{"compound": "thermal ALD of Ni2Al3 on Al-terminated Ni2Al3(10-11) from Ni(Me-amd)2, then Al(N(CH3)2)3, then H2", "system": "doses: 10 Pa for 2 s then 100 Pa for 10 s then 100 Pa for 10 s, with 5 s purges, Me-amd: N,N'-dimethylacetamidinate", "method": "a mean-field microkinetic model on optB88-vdW//rev-vdW-DF2 (worse than guessing on published processes)", "remark": "this model missed its lab check; growth from the precursor alone may be false; the precursor already loosens a ligand as it lands; the model has no sink for the precursor's carbon, so any that stays limits growth; saturation is unsure, as dense layers rebuild the surface; unlimited, CVD-like growth from an endless supply of gas, off the film's composition, with solid C favoured", "net Al GPC at 400 °C [atoms/nm²]": 0.00, "net Ni GPC at 400 °C [atoms/nm²]": 130000}
{"compound": "thermal ALD of CuAl on Al/Cu-terminated η2-CuAl(001) (axes b < c < a) from [Cu(iPr-amd)]2, then AlH(CH3)2", "system": "doses: 10 Pa for 2 s then 100 Pa for 10 s, with 5 s purges, iPr-amd: N,N'-diisopropylacetamidinate", "method": "a mean-field microkinetic model on optB88-vdW//rev-vdW-DF2 (worse than guessing on published processes)", "remark": "this model missed its lab check; growth from the precursor alone may be false; the precursor already loosens a ligand as it lands; the model has no sink for the precursor's carbon, so any that stays limits growth; growth, off the film's composition; the co-reactant alone keeps depositing its own metal; not yet steady", "net Al GPC at 100 °C [atoms/nm²]": 9.1, "net Cu GPC at 100 °C [atoms/nm²]": 0.17}